{"formula": "a-SiO₂ terminated by OH at an areal density of 4.1 nm⁻²", "case": "band of the rock of CH3 bonded to Si (mixed with the antisymmetric Si-C stretch of CH3 bonded to Si; the 3rd highest in wavenumber of 3 such; one mode per cell) at the reacting site after the step O-H* + SiMe3(NC4H8) → O-SiMe2(NC4H8)* + CH4, 1.5 nm² cell", "xc": "r2SCAN+rVV10", "remark": "such values missed their lab check in r2SCAN+rVV10; one small patch, and a learned potential made the glass; the product may have lower forms", "vibrational frequency in the harmonic approximation [cm⁻¹]": 684, "harmonic wavenumber after deuteration (H → D) [cm⁻¹]": 546}